First-principles data

According to rev-vdW-DF2, the reaction Sc(Me-amd)3(g) + SiH2Cl2(g) → ScSi(s) + 3 CH3NC(CH3)NCH2(g) + 3/2 H2(g) + 2 HCl(g) (Me-amd: N,N'-dimethylacetamidinate) (remark: this method missed its lab check, putting depositions too far uphill) has a ZPE-uncorrected reaction energy (electronic energies only) of 8.13 eV, a Gibbs free energy change at 200 °C for gaseous reactants and products each at 1 bar of 4.56 eV, a Gibbs free energy change at 300 °C for gaseous reactants and products each at 1 bar of 3.93 eV and a Gibbs free energy change at 400 °C for gaseous reactants and products each at 1 bar of 3.29 eV.
At the rev-vdW-DF2 level, the band of the O-H stretch of hydrogen-bonded OH bonded to Hf and Si (mixed with the O-H stretch of hydrogen-bonded OH bonded to Si; one mode per cell) at the reacting site after the step O-HfI3* + H2O → O-HfI2(OH)* + HI (earlier: HfI4 binds at O-H and loses I as HI) on SiO2(101) (α-cristobalite, 4.9 single silanols/nm²) (1.6 nm² per periodic cell) (remark: not checked against measurements; the product may have lower forms) shows an absolute IR intensity A per cell (E-field perpendicular to the surface) of 210 km/mol.
According to CCSD(T) with a fixed core hole on r2SCAN+rVV10 geometries, an O atom (bonded to 2 C) of gaseous tetrahydrofuran (THF) (free gas-phase molecule) has an O 1s BE shift from O with 2 bonded H neighbors in H2O vapor of -1.82 eV.
At the r2SCAN+rVV10 on rescaled rev-vdW-DF2 geometries level, Ni-terminated δ-Ni2Si(100) with Sc substituted for one Si atom 3.1 Å below the surface (unit cell with b < a < c) (remark: the same calculation in rev-vdW-DF2 missed its lab check on pure metals; run without spin, though it may be magnetic; metastable, as a structure with a displaced host atom lies lower) shows a segregation energy E_seg with respect to the same type of site at a depth of 3.5 Å (negative if this site is favoured) of -0.04 eV.
At the HSE06//r2SCAN+rVV10 level, the removal of one surface atom as CF4(g) on initially bare 4H-SiC(11-20), after adsorbing 18.6 F per nm² (1.07 nm² cell) (remark: not checked against measurements; a rebuilt layer, which a real surface needn't reach; an upper bound) shows an E_removal (easiest site found, any ligands from the surface) of 5.84 eV.
At the DFT-LDA level, Ca,Ta co-doped antipolar orthorhombic Pbca Hf0.5Zr0.5O2 with 6.25% Ca and 12.5% Ta on the cation sites (no applied stress, one SQS realization with cell contents Hf13Zr13Ta4Ca2O64) (remark: not checked against measurements) shows a smallest of the three pseudocubic lattice parameters of 4.963 Å, an intermediate pseudocubic lattice constant of 5.017 Å and a largest of the three pseudocubic cell lengths of 5.193 Å.
According to HSE06 hybrid DFT, the chlorine–hydrogen complex (Cl(Te)–H(i)) in cubic zinc telluride (lowest formation energy configuration for each q) (remark: not checked against measurements) has a formation energy relative to the unstrained crystal at -1.5% hydrostatic volume strain, defect charge 0 of -13 meV, a formation energy relative to the unstrained crystal at +1.5% hydrostatic volume strain, defect charge 0 of 8 meV, a ΔE_f at -2% biaxial strain in the (001) plane, lowest-energy defect orientation, q = 0 of -201 meV, a ΔE_f at +2% biaxial strain in the (001) plane, lowest-energy defect orientation, q = 0 of -72 meV, a ΔE_form (-1% strain, uniaxial stress ∥ [110], q = 0, most stable orientation) of -71 meV and a ΔE_form (+1% strain, uniaxial stress ∥ [110], q = 0, most stable orientation) of -21 meV.
According to r2SCAN+rVV10, the ligand transfer F* + Ga(CH3)3 → CH3* + GaF(CH3)2, which hands CH3 to a top Al atom (originally bonded to 6 F) on (01-12) surface of α-AlF3 at its hexacoordinate site (1.92 nm² slab cell) has a product-state length of the new C-Al bond of 1.95 Å.
According to r2SCAN+rVV10, a free-standing (100) film of 6 cation layers cut from rutile (P42/mnm) SnO2 (2×1 cell, with 1 × (O added as a peroxide) on each face per 30 Å² cell) (remark: not checked against measurements) has a ⟨d_bond⟩ in cation layer 1 from the surface (both faces averaged) of 2.056 Å, a ⟨d_bond⟩ in cation layer 2 from the surface (both faces averaged) of 2.061 Å and a ⟨d_bond⟩ in cation layer 3 from the surface (both faces averaged) of 2.061 Å.
According to rev-vdW-DF2, SiH3SiH2 on the Si/Ti-terminated (0001) surface of Ti5Si3 (remark: the program warned about an electronic state) has a Bader net charge Q_ads of -0.76 e, a work-function difference between the surface with and without the adsorbate, one adsorbate per 1.44 nm² of -0.14 eV and a harmonic ν_max of the adsorbate of 2169 cm-1.
According to DFT (PBEsol), perovskite BaZrO3 with 1 Al and 1 Ta both substituting for Zr per 8 formula units (lowest arrangement found, stress-free, space group Pm-3m, pseudocubic axes a ≤ b ≤ c, single domain at 0 K and fixed strain) (remark: the same calculation in r2SCAN+rVV10 missed its lab check; its symmetry isn't settled) has a mean zero-frequency dielectric permittivity ε(0) of 64.1, a static ε_r (E ∥ a) of 64.1, a b-axis static k value of 64.1 and an ε_c(0) of 64.1.
At the HSE06 hybrid DFT level, tin at the yttrium position in cubic yttrium oxide (6-fold O-coordinated Y site, mean distance 2.28 Å, total magnetic moment 0 μB for q = +1 and 1 μB for q = 0) (remark: one charge is never the lowest (negative U); from an extrapolated curve; such barriers missed their lab check, and real ones can be far lower) shows a classical electron capture barrier at charge +1 from the configuration coordinate diagram of 0.00 eV and a Marcus electron-capture barrier, q = +1 of 0.00 eV.
According to r2SCAN meta-GGA, Cu at the Σ3 (112)[1-10] symmetric tilt grain boundary (coherent twin) in bcc W (substituting for W, 1.36 solute atoms per nm²) has a smallest distance between an copper atom and any tungsten atom of 2.68 Å, a q_Bader(Cu solute) of -0.30 e and a solute-induced expansion normal to the boundary (relative to the clean boundary) of -0.03 Å.
According to RPBE on r2SCAN geometries, the recoil ejection of Br from the surface of Br-modified Mo(110) (1.2 Br nm⁻² added to the bare surface) (bromine at the very top of the slab, attached through 3 Br–Mo bonds, recoiling perpendicularly outward, 0 K, 0.84 nm² cell) (remark: the same calculation in r2SCAN missed its lab check on differences between elements' cohesive energies) has a single-point removal energy of neutral Br with no geometry optimization of 3.53 eV.
At the r2SCAN meta-GGA level, Mg substitution for Ti at the (131) TB of C54 TiSi2 (Ti-site substitution at a distance of 1.3 Å from the boundary plane, 0.73 nm² per solute atom, lattice parameters ordered a < b < c) (remark: not checked against measurements) shows a segregation energy from substitutional solution in the TiSi2 bulk (negative when the solute is bound) of -0.11 eV.
At the harmonic transition-state theory on r2SCAN+rVV10//rev-vdW-DF2 level, the reaction Pt(CH3)3(Cp)* → Pt(cyclo[CCHCHCHCH])(CH3)3* + H* on Si-terminated PtSi(011) (axes b < a < c) precovered with 2.5 H per nm² (slab cell with a surface area of 1.58 nm²) (remark: the same calculation in rev-vdW-DF2 missed its lab check on clean surfaces' barriers; any barrier to entering the layer is left out; may be too fast, as any rise to the separated fragments isn't counted) shows a decadic logarithm of the reactive sticking coefficient at 300 °C in the absence of blocking by the layer of -1.3.